Computed values

| Formula | System | Method | Remark | Average Cl–O bond length over 2 bonds to the defect Cl [Å] |
|---|---|---|---|---|
| monoclinic ZrO2 | (Cl(O)–Y(Zr)) defect complex, q = +4, 3-coordinate O site, point group C1 | RPBE at r²SCAN's lattice | the structure may be metastable in r2SCAN; may depend on the cell's size and k-points | 1.912 |